{"compound": "cadmium(II) selenide", "space_group": "R3m, #160", "system": "conduction electrons", "method": "HSE06 + SOC", "largest ratio of power factor to scattering time at 300 K [×10¹⁰ W/(m K² s)]": 1.3, "largest ratio of power factor to scattering time at 600 K [×10¹⁰ W/(m K² s)]": 3.7, "largest ratio of power factor to scattering time at 900 K [×10¹⁰ W/(m K² s)]": 6.6}
{"compound": "IrAsP", "space_group": "P2_1/c, #14", "system": "conduction electrons", "method": "r2SCAN + SOC", "remark": "The undoped crystal's own electrons and holes change the coefficient by 10 μV/K or more up to 10¹⁸ per cm³ at 900 K, and the second set's often at heavier doping and lower temperature too. Those values hang on the gap, and on giving electrons and holes the same relaxation time. r2SCAN usually makes a gap too narrow. HSE06 gives these bands a gap of 1.30 eV", "largest ratio of power factor to scattering time at 300 K with a thermopower of at least 100 μV/K in magnitude [×10¹⁰ W/(m K² s)]": 4.2}
{"compound": "stannite Cu2ZnSiTe4", "space_group": "I-42m", "system": "electrons", "method": "HSE06 + SOC", "largest ratio of power factor to scattering time at 300 K [×10¹⁰ W/(m K² s)]": 4.5, "largest ratio of power factor to scattering time at 600 K [×10¹⁰ W/(m K² s)]": 16, "largest ratio of power factor to scattering time at 900 K [×10¹⁰ W/(m K² s)]": 29}
{"compound": "rubidium platinocyanide", "space_group": "Imma, #74", "system": "holes", "method": "HSE06 + SOC", "largest ratio of power factor to scattering time at 300 K [×10¹⁰ W/(m K² s)]": 17, "largest ratio of power factor to scattering time at 600 K [×10¹⁰ W/(m K² s)]": 23, "largest ratio of power factor to scattering time at 900 K [×10¹⁰ W/(m K² s)]": 26}
{"compound": "In6Se7", "space_group": "P21/m", "system": "electrons", "method": "r2SCAN + SOC", "remark": "The undoped crystal's own electrons and holes change the coefficient by 10 μV/K or more up to 10¹⁸ per cm³ at 300 K, up to 10¹⁹ at 600 K and up to 10²⁰ at 900 K, and the second set's often at heavier doping and lower temperature too. Those values hang on the gap, and on giving electrons and holes the same relaxation time. r2SCAN usually makes a gap too narrow. HSE06 gives these bands a gap of 0.30 eV", "largest ratio of power factor to scattering time at 300 K with a thermopower of at least 100 μV/K in magnitude [×10¹⁰ W/(m K² s)]": 2.5}
{"compound": "RbAuBr3", "space_group": "C2/m", "system": "holes", "method": "HSE06 + SOC", "largest ratio of power factor to scattering time at 300 K [×10¹⁰ W/(m K² s)]": 14, "largest ratio of power factor to scattering time at 600 K [×10¹⁰ W/(m K² s)]": 37, "largest ratio of power factor to scattering time at 900 K [×10¹⁰ W/(m K² s)]": 54}
{"compound": "La3WN5", "space_group": "I4/mcm, #140", "system": "conduction electrons", "method": "HSE06 + SOC", "largest ratio of power factor to scattering time at 300 K [×10¹⁰ W/(m K² s)]": 17, "largest ratio of power factor to scattering time at 600 K [×10¹⁰ W/(m K² s)]": 37, "largest ratio of power factor to scattering time at 900 K [×10¹⁰ W/(m K² s)]": 47}
{"compound": "cadmium(II) telluride", "space_group": "P6_422, #181", "system": "holes", "method": "HSE06 + SOC", "largest ratio of power factor to scattering time at 300 K [×10¹⁰ W/(m K² s)]": 9.0, "largest ratio of power factor to scattering time at 600 K [×10¹⁰ W/(m K² s)]": 18, "largest ratio of power factor to scattering time at 900 K [×10¹⁰ W/(m K² s)]": 27}
{"compound": "lithium nitrate", "space_group": "R-3c, #167", "system": "conduction electrons", "method": "r2SCAN + SOC", "largest ratio of power factor to scattering time at 300 K [×10¹⁰ W/(m K² s)]": 12, "largest ratio of power factor to scattering time at 600 K [×10¹⁰ W/(m K² s)]": 25, "largest ratio of power factor to scattering time at 900 K [×10¹⁰ W/(m K² s)]": 32}
{"compound": "Ba2ZnF6", "space_group": "Cmce, #64", "system": "holes", "method": "r2SCAN + SOC", "remark": "The holes are so heavy that they may hop rather than move in bands, which the calculation assumes", "largest ratio of power factor to scattering time at 300 K [×10¹⁰ W/(m K² s)]": 19, "largest ratio of power factor to scattering time at 600 K [×10¹⁰ W/(m K² s)]": 27, "largest ratio of power factor to scattering time at 900 K [×10¹⁰ W/(m K² s)]": 30}
{"compound": "tetragonal cesium strontium chloride", "system": "conduction electrons", "method": "r2SCAN + SOC", "largest ratio of power factor to scattering time at 300 K [×10¹⁰ W/(m K² s)]": 2.9, "largest ratio of power factor to scattering time at 600 K [×10¹⁰ W/(m K² s)]": 12, "largest ratio of power factor to scattering time at 900 K [×10¹⁰ W/(m K² s)]": 25}
{"compound": "SrCaMgAsP", "space_group": "Cmc2_1, #36", "system": "conduction electrons", "method": "r2SCAN + SOC", "largest ratio of power factor to scattering time at 300 K with a thermopower of at least 100 μV/K in magnitude [×10¹⁰ W/(m K² s)]": 3.9, "largest ratio of power factor to scattering time at 600 K with a thermopower of at least 100 μV/K in magnitude [×10¹⁰ W/(m K² s)]": 10, "largest ratio of power factor to scattering time at 900 K with a thermopower of at least 100 μV/K in magnitude [×10¹⁰ W/(m K² s)]": 23}
{"compound": "thortveitite-type Sc2Ge2O7", "space_group": "C2/m", "system": "electrons", "method": "HSE06 + SOC", "largest ratio of power factor to scattering time at 300 K with a thermopower of at least 100 μV/K in magnitude [×10¹⁰ W/(m K² s)]": 4.0}
{"compound": "Wadsley–Roth Nb9O21(PO4)", "space_group": "I-4, #82", "system": "conduction electrons", "method": "r2SCAN + SOC", "largest ratio of power factor to scattering time at 300 K [×10¹⁰ W/(m K² s)]": 16, "largest ratio of power factor to scattering time at 600 K [×10¹⁰ W/(m K² s)]": 20, "largest ratio of power factor to scattering time at 900 K [×10¹⁰ W/(m K² s)]": 25}
{"compound": "β-lithium metatitanate", "system": "holes", "method": "HSE06 + SOC", "largest ratio of power factor to scattering time at 300 K [×10¹⁰ W/(m K² s)]": 22, "largest ratio of power factor to scattering time at 600 K [×10¹⁰ W/(m K² s)]": 47, "largest ratio of power factor to scattering time at 900 K [×10¹⁰ W/(m K² s)]": 59}
{"compound": "Sr2MgH6", "space_group": "P-3m1, #164", "system": "holes", "method": "HSE06 + SOC", "largest ratio of power factor to scattering time at 300 K [×10¹⁰ W/(m K² s)]": 21, "largest ratio of power factor to scattering time at 600 K [×10¹⁰ W/(m K² s)]": 40, "largest ratio of power factor to scattering time at 900 K [×10¹⁰ W/(m K² s)]": 58}